Simulation summary

Compound; System; Method; Remark; Result
GaN(0001) with OH and H2O coadsorbed in a 3:1 ratio and occupying all top-layer Ga sites; "band of the Ga-O stretch of OH bonded to Ga (mixed with the torsion of OH bonded to Ga; 10 modes per cell), 1.0 nm² cell"; PBEsol; "the slab has an unscreened polarization field; another conformer than in r2SCAN+rVV10"; average interatomic distance in the bonds that stretch 1.857 angstrom
Q³ α-cristobalite SiO2(101) surface (4.9 SiOH nm⁻²); "band of the Si-O stretch of O bonded to Hf and Si (mixed with the Hf-O stretch of O bonded to Hf and Si; one mode per cell) at the reacting site after the step O-HfCl3* + H2 → O-HfHCl2* + HCl (earlier: HfCl4 binds at O-H and loses Cl as HCl), 1.6 nm² cell"; rev-vdW-DF2; the product may have lower forms; average interatomic distance in the bonds that stretch 1.629 angstrom
p(2×2)-O on Ru(0001) at a quarter monolayer in hcp hollows; "band of the C-H stretch of CH3 bonded to N (the 2nd highest in wavenumber of 3 such; one mode per cell) at the reacting site after the step Ti(NMe2)4 → Ti(NMe2)3* + NMe2*, 1.0 nm² cell"; PBEsol; the product may have lower forms; average interatomic distance in the bonds that stretch 1.137 angstrom
otherwise H-terminated Si(110); band of the Si-H stretch of SiH bonded to three Si (one mode per cell) at the reacting site after the step Ge2H6(g) → Ge2H5* + H* (at two bonded surface atoms (bare Si and bare Si)), 1.3 nm² cell; r²SCAN+rVV10; the product may have lower forms; "average interatomic distance in the bonds that stretch 1.496 angstrom; Cartesian IFC between the bonded atoms in the bond direction 15.7 eV/Å²"
hydroxylated monoclinic HfO2(-111) slab carrying 2.3 bridging and 2.3 terminal OH groups per square nanometer; band of the O-H stretch of OH bonded to two Hf (one mode per cell) at the reacting site after the step O-H* + O-MoO2Cl* → (O)2MoO2* + HCl (earlier: MoO2Cl2 binds at O-H and loses Cl as HCl), 1.3 nm² cell; PBEsol; "other bonds also changed, which the equation doesn't show; the product may have lower forms"; average interatomic distance in the bonds that stretch 0.970 angstrom
clean Mo(110) surface; "band of the antisymmetric Mo-N stretch of N bonded to two C and two Mo (mixed with the skeletal bend at N bonded to two C and two Mo; one mode per cell) at the reacting site before the step NMe2* → MeN=CH2* + H* (earlier: NMe2 is adsorbed alone), 1.1 nm² cell"; rev-vdW-DF2; -; average interatomic distance in the bonds that stretch 2.205 angstrom
β-Si3N4(10-10) surface terminated with 4.5 NH2 and 4.5 NH per nm²; band of the symmetric N-H stretch of weakly hydrogen-bonded NH2 bonded to Si (one mode per cell) at the reacting site after the step N-H* + Hf(NMe2)4 → N-Hf(NMe2)3* + HNMe2, 1.3 nm² cell; PBEsol; the product may have lower forms; average interatomic distance in the bonds that stretch 1.030 angstrom
Si0.5Ge0.5(100)-(2×1), with one H on each dimer atom; "band of the N-C stretch of CH3 bonded to N (mixed with the C-C stretch of CH3 bonded to C; 3 modes per cell) at the reacting site after the step Si-H* + Hf(NEtMe)4 → Si-Hf(NEtMe)3* + HNEtMe, 1.2 nm² cell"; PBEsol; "one random arrangement of the alloy; the product may have lower forms"; average interatomic distance in the bonds that stretch 1.449 angstrom
amorphous InGaZnO4 surface with 6.9 OH groups per nm²; "band of the Si-H stretch of SiH2 bonded to N and O (the lower in wavenumber of 2 such; one mode per cell) at the reacting site before the step O-SiH2(NEt2)* + H2O → O-SiH2(OH)* + HNEt2 (earlier: SiH2(NEt2)2 binds at O-H and loses NEt2 as HNEt2), 1.2 nm² cell"; PBEsol; one small patch, and a learned potential made the glass; average interatomic distance in the bonds that stretch 1.513 angstrom
bare Ir(111); band of the antisymmetric C-H stretch of CH3 bonded to Si (4 modes per cell) at the reacting site after the step SiMe3* → SiMe2* + Me* (earlier: SiMe3(NMe2) dissociates at its bond to NMe2), 1.0 nm² cell; PBEsol; the product may have lower forms; average interatomic distance in the bonds that stretch 1.106 angstrom
clean Rh(111) surface; band of the antisymmetric B-F stretch of F bonded to B (one mode per cell) at the reacting site before the step F* + BF2* → BF3 (earlier: BF3 dissociates at its bond to F), 1.0 nm² cell; r²SCAN+rVV10; -; "average interatomic distance in the bonds that stretch 1.343 angstrom; Cartesian IFC between the bonded atoms in the bond direction 28.6 eV/Å²"
OH-functionalized 4H-SiC(0001) with one group per top-layer Si atom; "band of the Si-O stretch of OH bonded to Si (mixed with the bend of OH bonded to Si; motion of the slab's own bonds; 9 modes per cell) at the reacting site after the step O-H* + HfCl4 → O-HfCl3* + HCl, 1.0 nm² cell"; rev-vdW-DF2; "an idealized termination; the product may have lower forms"; average interatomic distance in the bonds that stretch 1.660 angstrom
GaAs(110) surface with each top-layer Ga capped by one OH and each top-layer As by one H; "band of the O-H stretch of OH bonded to Ga (the lower in wavenumber of 2 such; one mode per cell) at the reacting site after the step O-H* + SiMe3(NMe2) → O-SiMe3* + HNMe2, 1.4 nm² cell"; rev-vdW-DF2; the product may have lower forms; average interatomic distance in the bonds that stretch 0.978 angstrom
clean W(110) surface; band of the antisymmetric C-H stretch of CH2 bonded to C and Ru (2 modes per cell) at the reacting site after the step Ru(dmbd)(CO)3 → Ru(dmbd)(CO)2* + CO* (dmbd = 2,3-dimethylbutadiene), 1.1 nm² cell; r²SCAN+rVV10; the product may have lower forms; "average interatomic distance in the bonds that stretch 1.084 angstrom; Cartesian IFC between the bonded atoms in the bond direction 32.4 eV/Å²"